Computed values

| crystal | system | method | remark | result |
|---|---|---|---|---|
| TiN(111), with a full layer of O in the places of the next N, and H on one O in three | reaction Ru(tmm)(CO)3 → Ru(tmm)(CO)2* + CO (Ru(tmm)(CO)3 = tricarbonyl(trimethylenemethane)ruthenium) at a full inhibitor layer of 3-hexyne (bound by hexyne + H* → C6H11*; 3.1 per nm²), less one molecule per cell,, 1.62 nm² cell | r2SCAN+rVV10 | not checked against measurements; a spectator ligand has slipped on or left its metal | reaction energy between isolated reactants and isolated products 2.63 eV |
| amorphous SiO2 with a surface F density of 4.1 nm⁻² | reaction MoOCl4 → MoOCl3* + Cl* (opening one of the surface's Si-O bonds), slab cell with a surface area of 1.45 nm² | HSE06-D3(BJ)//r2SCAN+rVV10 | not checked against measurements; one patch of a glass that a learned potential made; the slab has a lower form | reaction energy to the adsorbed products, relative to the separated reactants -0.63 eV |
| Si0.5Ge0.5(100) carrying OH on the Si and H on the Ge of each dimer, alternately on either side of the row | reaction Ru(tmm)(CO)3 → Ru(tmm)(CO)2* + CO (Ru(tmm)(CO)3 = tricarbonyl(trimethylenemethane)ruthenium), slab cell with a surface area of 1.22 nm² | ωB97M-V//r2SCAN+rVV10 | not checked against measurements; one random arrangement of the alloy | reaction energy to the adsorbed products, relative to the separated reactants 0.36 eV; reaction energy between isolated reactants and isolated products 0.63 eV; desorption energy of the gaseous by-product 0.27 eV |
| Mo(110), with half a layer of O in threefold hollows (2×1) | reaction Ru(EtCp)2 → C14H17Ru* + H* (by C-H scission, on the surface's metal atoms; Ru(EtCp)2 = bis(ethylcyclopentadienyl)ruthenium), 1.12 nm² cell | rev-vdW-DF2//r2SCAN+rVV10 | not checked against measurements | reaction energy to the adsorbed products, relative to the separated reactants -1.03 eV |
| clean (110) surface of tungsten | reaction Ru(acac)3 → Ru(acac)2* + acac* (Ru(acac)3 = tris(acetylacetonato)ruthenium), slab cell with a surface area of 1.48 nm² | RPBE//r2SCAN+rVV10 | not checked against measurements; a structure isn't fully relaxed | reaction energy to the adsorbed products, relative to the separated reactants -2.41 eV |
| wurtzite-type CoO(0001) surface with a bridging OH coverage of 5.7 nm⁻² (model of the native oxide of Co) | reaction Ru(tmm)(CO)3 → C7H5O3Ru* + H* (by C-H scission, and then H2O leaves to the gas; Ru(tmm)(CO)3 = tricarbonyl(trimethylenemethane)ruthenium) at a full inhibitor layer of (dimethylamino)trimethylsilane (bound by SiMe3(NMe2) + H* → SiC3H9* + C2H7N; 2.8 per nm²), slab cell with a surface area of 1.40 nm² | HSE06-D3(BJ)//r2SCAN+rVV10 | not checked against measurements | reaction energy to the adsorbed products, relative to the separated reactants 2.37 eV; reaction energy between isolated reactants and isolated products 3.53 eV |
| m-HfO2(-111) with surface hydroxyls present as bridging OH (2.3 nm⁻²) and terminal OH (2.3 nm⁻²) | reaction Mo(CO)6 → MoC6O6* (in which the surface's O-H bond parts), slab cell with a surface area of 1.31 nm² | ωB97M-V//r2SCAN+rVV10 | not checked against measurements | reaction energy to the adsorbed products, relative to the separated reactants -0.97 eV |
| clean (0001) surface of ruthenium | reaction [C8H17S]* + RuO4 → [C8H17S]ORuO3* at a full inhibitor layer of 1-octanethiol (bound by OctSH → C8H17S* + ½ H2; 5.7 per nm²), slab cell with a surface area of 1.57 nm² | r2SCAN+rVV10 | not checked against measurements; other bonds change too | reaction energy to the adsorbed products, relative to the separated reactants -2.82 eV |
| Si(100)-(2×1), with one H on each dimer atom | reaction Hf(OiPr)4 → HfC12H28O4(H)* (in which the surface's Si-H bond parts, with what it took from the surface in brackets; Hf(OiPr)4 = tetraisopropoxohafnium), 2.36 nm² cell | optB88-vdW//r2SCAN+rVV10 | not checked against measurements; other bonds change too | reaction energy to the adsorbed products, relative to the separated reactants -0.68 eV |
| clean TiSi2(001) with the C54 structure | reaction [C2H5O]* + Hf(NMe2)4 → NMe2* + [C2H5O]Hf(NMe2)3 (Hf(NMe2)4 = tetrakis(dimethylamido)hafnium) at a full inhibitor layer of ethanol (bound by EtOH → C2H5O* + H*; 5.1 per nm²), less one molecule per cell,, slab cell with a surface area of 1.57 nm² | optB88-vdW//r2SCAN+rVV10 | not checked against measurements; other bonds change too; the slab has a lower form | reaction energy to the adsorbed products, relative to the separated reactants 0.35 eV; reaction energy between isolated reactants and isolated products 0.07 eV |
| clean (111) surface of copper | reaction HfCl4 → HfCl3* + Cl* at a full inhibitor layer of diethyl disulfide (bound by Et2S2 → 2 C2H5S*; 2.7 per nm²), slab cell with a surface area of 1.48 nm² | optB88-vdW//r2SCAN+rVV10 | not checked against measurements; the inhibitors move aside, over an unknown barrier | reaction energy to the adsorbed products, relative to the separated reactants -0.34 eV |
| amorphous MoO3 with 4.1 OH per nm² (a model of molybdenum's native oxide), carrying the product of Ru(dmbd)(CO)3 → Ru(dmbd)(CO)2* + CO | reaction Ru(dmbd)(CO)2* + H2 → Ru(dmbd)(CO)2(H2) (which leaves the surface), 1.46 nm² cell | optB88-vdW//r2SCAN+rVV10 | not checked against measurements; a structure isn't fully relaxed; its electronic state is in doubt; one patch of a glass that a learned potential made; the precursor's own reaction is doubtful | reaction energy to the adsorbed products, relative to the separated reactants 0.43 eV; desorption energy of the gaseous by-product 1.18 eV |
| amorphous WO3 with 4.1 OH per nm² (a model of tungsten's native oxide), carrying the product of O-H* + Mo(MeCp)(CO)2(NO) → O-Mo(CO)2(NO)* + MeCpH | reaction Mo(CO)2(NO)* + H2 → Mo(CO)(NO)(H2)* + CO, 1.46 nm² cell | r2SCAN+rVV10 | not checked against measurements; one patch of a glass that a learned potential made; the precursor's own reaction is doubtful | reaction energy to the adsorbed products, relative to the separated reactants 1.02 eV; reaction energy between isolated reactants and isolated products 1.23 eV; desorption energy of the gaseous by-product 0.20 eV |
| bare cubic TaN(100), distorted | reaction HfCl4 → HfCl3* + Cl* at a full inhibitor layer of pyridine (bound by pyridine → C5H4N* + ½ H2; 5.2 per nm²), 1.54 nm² cell | r2SCAN+rVV10 | not checked against measurements; the ideal slab's distortion is peculiar to this cell; the reference layer relaxed to a lower form | reaction energy to the adsorbed products, relative to the separated reactants 1.38 eV |
| amorphous Al2O3 with 7.2×10¹⁴ OH/cm² | reaction O-[C4H11Si]* + MoO2Cl2 → O-MoOCl2(O[C4H11Si])* at a full inhibitor layer of butylsilane (bound by SiH3(nBu) + H* → SiC4H11* + H2; 2.7 per nm²), slab cell with a surface area of 1.11 nm² | rev-vdW-DF2//r2SCAN+rVV10 | not checked against measurements; one patch of a glass that a learned potential made; the slab has a lower form | reaction energy to the adsorbed products, relative to the separated reactants -0.91 eV |